Computed values

crystal; system; functional; remark; result
a-InGaZnO₄ containing one V_O (cooling rate = 3 K/ps); number of atoms: 168, sample index: 6; HSE06 + transition-state theory with r2SCAN prefactors; "a learned potential made the glass; not checked against measurements"; "activation energy of diffusion for the defect in the +2 charge state, 100–400 °C 1.43 eV; log₁₀(D₀ / cm² s⁻¹) for charge state +2, 100–400 °C -1.4"
hydroxylated (101) face of α-cristobalite (SiO₂) bearing 4.9 Q³ silanols per nm²; "etch step (*O)2SiF2 + HCOOH(g) → (*O)SiF2(OCHO) + *OH (HCOOH breaking the Si-O back bond; once the site has reacted with 1 HF), 1.63 nm² surface cell"; r2SCAN+rVV10; -; "pre-reaction highest occupied energy level of the slab with respect to vacuum -8.20 eV; lowest unoccupied level of the slab relative to the vacuum level before reaction -1.59 eV; change in outward dipole moment per cell from the initial surface to the adsorbed products 0.35 e Å"